DFT (PBEsol) run on niobium(III) nitride (NbN), (112̄0)-oriented slab, ~7 Å thick, outermost Nb replaced by Ta finished: average nearest-neighbor distance = 2.124 Å, geometric thickness (center to center of the outermost atoms) = 5.669 Å, shortest interatomic distance between a substituted site and the remainder of the film = 2.031 Å
DFT (PBE) run on platinum (Pt), (001) surface plane, 17.9 Å thin film finished: average nearest-neighbor distance = 2.787 Å, slab thickness between the outermost nuclei = 15.75 Å, closest atom–atom distance = 2.769 Å
PBE+D3(BJ) run on BiSbSeTe2 (space group C2/m), sheet, 1 layer finished: average nearest-neighbor distance = 2.983 Å, geometric thickness (center to center of the outermost atoms) = 7.189 Å, lattice parameter a = 4.218 Å, lattice parameter b = 7.312 Å
r²SCAN+D3(BJ) run on NbS₃SeSn (space group Cm), 2D sheet, 1L finished: average nearest-neighbor distance = 2.475 Å, geometric thickness (center to center of the outermost atoms) = 3.216 Å, lattice parameter a = 3.595 Å, lattice parameter b = 13.12 Å
DFT (PBE) run on B1 rubidium fluoride, (001) surface plane, 17.2 Å thin film finished: average nearest-neighbor distance = 2.844 Å, slab thickness between the outermost nuclei = 14.36 Å, closest atom–atom distance = 2.819 Å
DFT (PBEsol) run on AuO₂Sc (space group P6₃/mmc), (101̄0) surface plane, 13.9 Å thin film finished: average nearest-neighbor distance = 2.034 Å, slab thickness between the outermost nuclei = 12.87 Å, closest atom–atom distance = 1.994 Å
DFT (PBEsol) run on PbSi₇ (space group R3m), (112̄0) surface plane, 3.9 Å thin film finished: average nearest-neighbor distance = 2.382 Å, slab thickness between the outermost nuclei = 2.965 Å, closest atom–atom distance = 2.283 Å
PBE+D3(BJ) run on arsenic(III) telluride (As₂Te₃) (space group C2/m), 2D sheet, 3L finished: average nearest-neighbor distance = 2.743 Å, geometric thickness (center to center of the outermost atoms) = 20.25 Å, mean layer spacing = 7.024 Å
DFT (PBEsol) run on indium(II) selenide (InSe) (space group Pnnm), (010) surface plane, 16.6 Å thin film finished: average nearest-neighbor distance = 2.687 Å, slab thickness between the outermost nuclei = 13.83 Å, closest atom–atom distance = 2.647 Å
DFT (PBE) run on titanium monosilicide (TiSi) (space group Cmmm), (010) surface plane, 10.5 Å thin film finished: average nearest-neighbor distance = 2.633 Å, slab thickness between the outermost nuclei = 8.571 Å, closest atom–atom distance = 2.632 Å
DFT (PBEsol) run on B1 strontium monotelluride, (110) surface plane, 4.7 Å thin film finished: average nearest-neighbor distance = 3.144 Å, slab thickness between the outermost nuclei = 2.563 Å, closest atom–atom distance = 3.144 Å
DFT (PBEsol) run on In₂SSe (space group Pmn2₁), (100) surface plane, 6.1 Å thin film finished: average nearest-neighbor distance = 2.496 Å, slab thickness between the outermost nuclei = 4.419 Å, closest atom–atom distance = 2.359 Å
r2SCAN meta-GGA run on CdHg₃S₃Se₃Zn₂ (space group P31m), (101̄0) surface plane, 12.4 Å thin film finished: average nearest-neighbor distance = 2.418 Å, slab thickness between the outermost nuclei = 10.84 Å, closest atom–atom distance = 2.247 Å
DFT (PBEsol) run on AuBi₃Ga₂ (space group P6/mmm), (112̄0) surface plane, 10.9 Å thin film finished: average nearest-neighbor distance = 2.894 Å, slab thickness between the outermost nuclei = 8.495 Å, closest atom–atom distance = 2.795 Å
r2SCAN meta-GGA run on calcium diiodide (CaI₂) (space group Pnnm), (001) surface plane, 11.4 Å thin film finished: average nearest-neighbor distance = 3.067 Å, slab thickness between the outermost nuclei = 9.506 Å, closest atom–atom distance = 3.013 Å
DFT (PBE) run on MgZnSe2 (space group P63mc), (10-10) surface, 10.8 Å film finished: average nearest-neighbor distance = 2.461 Å, slab thickness between the outermost nuclei = 10.13 Å, closest atom–atom distance = 2.415 Å
DFT (PBE) run on BaF₄Sr (space group Pmn2₁), (100) surface plane, 8.0 Å thin film finished: average nearest-neighbor distance = 2.462 Å, slab thickness between the outermost nuclei = 6.629 Å, closest atom–atom distance = 2.393 Å
PBE+D3(BJ) run on CdSnS3 (space group R3m), sheet, 3 layers finished: average nearest-neighbor distance = 2.561 Å, geometric thickness (center to center of the outermost atoms) = 23.18 Å, mean layer spacing = 8.515 Å
DFT (PBEsol) run on Br₂Cl₄Cs₂Ti (space group Imm2), (110) surface plane, 6.0 Å thin film finished: average nearest-neighbor distance = 2.635 Å, slab thickness between the outermost nuclei = 2.988 Å, closest atom–atom distance = 2.327 Å
DFT (PBE) run on chalcopyrite AISe (space group I4̄2d), (110) surface plane, 6.6 Å thin film finished: average nearest-neighbor distance = 2.582 Å, slab thickness between the outermost nuclei = 5.049 Å, closest atom–atom distance = 2.535 Å
DFT (PBE) run on RuAl, (110) film, about 11 Å thick, with Si for the outermost Al finished: average nearest-neighbor distance = 2.538 Å, geometric thickness (center to center of the outermost atoms) = 8.442 Å, shortest interatomic distance between a substituted site and the remainder of the film = 2.457 Å
DFT (PBE) run on ScZn₃ (space group P6₃/mmc), (0001) surface plane, 8.8 Å thin film finished: average nearest-neighbor distance = 2.730 Å, slab thickness between the outermost nuclei = 6.720 Å, closest atom–atom distance = 2.660 Å
DFT (PBE) run on CoFe₂ (space group Fmmm), (100) surface plane, 7.1 Å thin film finished: average nearest-neighbor distance = 2.391 Å, slab thickness between the outermost nuclei = 5.603 Å, closest atom–atom distance = 2.368 Å
r2SCAN meta-GGA run on Al₂GaInN₄ (space group Cm), (010) surface plane, 8.1 Å thin film finished: average nearest-neighbor distance = 1.888 Å, slab thickness between the outermost nuclei = 6.822 Å, closest atom–atom distance = 1.788 Å
DFT (PBE) run on Al₄MoRu (space group Cmmm), (100) surface plane, 9.1 Å thin film finished: average nearest-neighbor distance = 2.620 Å, slab thickness between the outermost nuclei = 6.986 Å, closest atom–atom distance = 2.523 Å
DFT (PBE) run on PtSeTe (space group P3m1), (112̄0) surface plane, 5.9 Å thin film finished: average nearest-neighbor distance = 2.539 Å, slab thickness between the outermost nuclei = 3.696 Å, closest atom–atom distance = 2.454 Å
DFT (PBEsol) run on CoFeLi₂O₄ (space group C2/m), (010) surface plane, 5.6 Å thin film finished: average nearest-neighbor distance = 1.901 Å, slab thickness between the outermost nuclei = 4.247 Å, closest atom–atom distance = 1.821 Å
DFT (PBE) run on indium monoantimonide (InSb), (110)-oriented slab, ~9 Å thick, outermost Sb replaced by As finished: average nearest-neighbor distance = 2.743 Å, geometric thickness (center to center of the outermost atoms) = 7.151 Å, shortest interatomic distance between a substituted site and the remainder of the film = 2.688 Å
DFT (PBE) run on hcp elemental manganese, (0001) surface plane, 16.1 Å thin film (remark: doubtful) finished: average nearest-neighbor distance = 2.391 Å, slab thickness between the outermost nuclei = 13.90 Å, closest atom–atom distance = 2.362 Å
DFT (PBE) run on Cu₂MgO₄Ti (space group C2/m), (010) surface plane, 4.6 Å thin film finished: average nearest-neighbor distance = 1.854 Å, slab thickness between the outermost nuclei = 3.330 Å, closest atom–atom distance = 1.804 Å
DFT (PBE) run on metallic silver (Ag), (0001)-oriented slab, ~12 Å thick, outermost Ag replaced by Ge finished: average nearest-neighbor distance = 2.895 Å, geometric thickness (center to center of the outermost atoms) = 9.536 Å, shortest interatomic distance between a substituted site and the remainder of the film = 2.890 Å
DFT (PBE) run on Ga₂Y (space group P6/mmm), (112̄0) surface plane, 10.6 Å thin film finished: average nearest-neighbor distance = 2.730 Å, slab thickness between the outermost nuclei = 9.079 Å, closest atom–atom distance = 2.479 Å